Simulation summary

1. BiInO₃ (Pna2₁): AMSET without the carriers' screening of phonons (r²SCAN's bands fitted to HSE06's, with spin-orbit coupling) fraction of electron scattering due to polar phonons in the pure crystal at 900 K 93 %, ratio of the maximum n-type power factor along the best axis to the worst-axis power factor at the same carrier concentration (AMSET, 900 K) 1.9, peak n-type thermoelectric power factor S²σ at 900 K along the most favorable axis, from AMSET 2.7 μW/(cm K²), electrical conductivity σ calculated with AMSET for 10¹⁹ cm⁻³ electron doping at 900 K 1 S/cm, electron drift mobility μ computed using AMSET at a carrier density of 10¹⁹ cm⁻³ and 900 K 1 cm²/Vs
2. PaCl5 (C2/c), (100) surface: r²SCAN+rVV10 E_surf 0.10 J m-2
3. Sc₂Hf₃Ge₄(100) surface (P2₁/c): r²SCAN E_surf 1.41 J m-2
4. LaPd₄Sn₁₂ (Im3̄): r²SCAN bulk modulus B 80 GPa